r2SCAN predicts that Sc4GaC2S (P-6m2) has an unscreened Drude plasma energy of 2.97 eV, a minimum principal-axis bare plasma energy ħω_p,min of 0.16 eV, a first (lowest) plasmon energy of 14.60 eV, an interband absorption onset energy of 0.42 eV, a solar absorptance αs (opaque) of 57 % and a visible light transmission (VLT) through a 10 nm film of 36 %.
r2SCAN gives TiTa3Mo2 intermetallic (P4/mmm) an unscreened Drude plasma energy of 5.74 eV, a minimum principal-axis bare plasma energy ħω_p,min of 3.98 eV, a first (lowest) plasmon energy of 14.72 eV, a plasmonic quality factor −ε1/ε2 at 633 nm of 0.10, a solar absorptance αs (opaque) of 36 % and a visible light transmission (VLT) through a 10 nm film of 23 %.
r2SCAN gives Zr2NH2 (P-3m1) an unscreened Drude plasma energy of 6.32 eV, a minimum principal-axis bare plasma energy ħω_p,min of 5.89 eV, a first (lowest) plasmon energy of 17.49 eV, a plasmonic quality factor −ε1/ε2 at 633 nm of 0.88, a solar absorptance αs (opaque) of 31 % and a visible light transmission (VLT) through a 10 nm film of 37 %.
r2SCAN predicts that the scandium palladium germanide Sc3Pd4Ge4 (Immm) has an unscreened Drude plasma energy of 2.98 eV, a minimum principal-axis bare plasma energy ħω_p,min of 2.34 eV, a first (lowest) plasmon energy of 16.20 eV, a solar absorptance αs (opaque) of 49 %, a visible light transmission (VLT) through a 10 nm film of 23 % and a spectral width of the hyperbolic regime of 0.00 eV.
r2SCAN predicts that Y2CoGa4Ge2 (I4/mmm) has an unscreened Drude plasma energy of 3.57 eV, a minimum principal-axis bare plasma energy ħω_p,min of 2.09 eV, a first (lowest) plasmon energy of 15.16 eV, a solar absorptance αs (opaque) of 48 %, a visible light transmission (VLT) through a 10 nm film of 23 % and a spectral width of the hyperbolic regime of 0.06 eV.
r2SCAN predicts that the manganese boride MnB4 (Pnnm) has an unscreened Drude plasma energy of 2.48 eV, a minimum principal-axis bare plasma energy ħω_p,min of 1.48 eV, a solar absorptance αs (opaque) of 57 %, a visible light transmission (VLT) through a 10 nm film of 27 %, a spectral width of the hyperbolic regime of 0.02 eV and a ⟨ε2^inter⟩ (800–2500 nm) of 13.
r2SCAN gives hexagonal Laves phase ZrOs2 an unscreened Drude plasma energy of 3.05 eV, a minimum principal-axis bare plasma energy ħω_p,min of 2.69 eV, a first (lowest) plasmon energy of 16.67 eV, a plasmonic quality factor −ε1/ε2 at 633 nm of 0.10, a solar absorptance αs (opaque) of 35 % and a visible light transmission (VLT) through a 10 nm film of 13 %.
r2SCAN gives the tantalum niobium arsenide TaNb2As (I-4) an unscreened Drude plasma energy of 1.62 eV, a minimum principal-axis bare plasma energy ħω_p,min of 1.51 eV, a first (lowest) plasmon energy of 21.08 eV, a solar absorptance αs (opaque) of 40 %, a visible light transmission (VLT) through a 10 nm film of 18 % and a spectral width of the hyperbolic regime of 0.00 eV.
r2SCAN predicts that Pd12PtZn3 intermetallic (P4/mmm) has an unscreened Drude plasma energy of 4.72 eV, a minimum principal-axis bare plasma energy ħω_p,min of 4.12 eV, a plasmonic quality factor −ε1/ε2 at 633 nm of 0.79, a solar absorptance αs (opaque) of 28 %, a visible light transmission (VLT) through a 10 nm film of 26 % and a spectral width of the hyperbolic regime of 0.00 eV.
r2SCAN gives Na5Sn2 (R-3m) an unscreened Drude plasma energy of 2.85 eV, a minimum principal-axis bare plasma energy ħω_p,min of 2.35 eV, a first (lowest) plasmon energy of 9.74 eV, a solar absorptance αs (opaque) of 55 %, a visible light transmission (VLT) through a 10 nm film of 24 % and a spectral width of the hyperbolic regime of 0.00 eV.
r2SCAN gives Ca4Cu2Zn3 intermetallic (C2/m) an unscreened Drude plasma energy of 3.91 eV, a minimum principal-axis bare plasma energy ħω_p,min of 3.13 eV, a first (lowest) plasmon energy of 10.48 eV, a plasmonic quality factor −ε1/ε2 at 633 nm of 1.4, a solar absorptance αs (opaque) of 28 % and a visible light transmission (VLT) through a 10 nm film of 45 %.
r2SCAN gives ZrNi4Ga intermetallic (F-43m) an unscreened Drude plasma energy of 3.16 eV, a first (lowest) plasmon energy of 14.89 eV, a plasmonic quality factor −ε1/ε2 at 633 nm of 0.15, a solar absorptance αs (opaque) of 39 %, a visible light transmission (VLT) through a 10 nm film of 23 % and a ⟨ε2^inter⟩ (800–2500 nm) of 46.
r2SCAN predicts that Pd5AuAl3 (P63/mcm) has an unscreened Drude plasma energy of 5.51 eV, a minimum principal-axis bare plasma energy ħω_p,min of 4.95 eV, a first (lowest) plasmon energy of 16.27 eV, a plasmonic quality factor −ε1/ε2 at 633 nm of 0.90, a solar absorptance αs (opaque) of 32 % and a visible light transmission (VLT) through a 10 nm film of 40 %.
r2SCAN gives the gold arsenide AuAs4 (P2_1/c) an unscreened Drude plasma energy of 3.02 eV, a minimum principal-axis bare plasma energy ħω_p,min of 2.59 eV, a first (lowest) plasmon energy of 17.63 eV, a solar absorptance αs (opaque) of 54 %, a visible light transmission (VLT) through a 10 nm film of 28 % and a spectral width of the hyperbolic regime of 0.00 eV.
r2SCAN predicts that Ti2Pt4Cu3 (C2/m) has an unscreened Drude plasma energy of 3.58 eV, a minimum principal-axis bare plasma energy ħω_p,min of 2.87 eV, a solar absorptance αs (opaque) of 42 %, a visible light transmission (VLT) through a 10 nm film of 17 %, a spectral width of the hyperbolic regime of 0.00 eV and a ⟨ε2^inter⟩ (800–2500 nm) of 33.
r2SCAN predicts that YZr3Al8 intermetallic (P3m1) has an unscreened Drude plasma energy of 2.42 eV, a first (lowest) plasmon energy of 15.86 eV, a solar absorptance αs (opaque) of 42 %, a visible light transmission (VLT) through a 10 nm film of 18 %, a spectral width of the hyperbolic regime of 0.00 eV and a ⟨ε2^inter⟩ (800–2500 nm) of 41.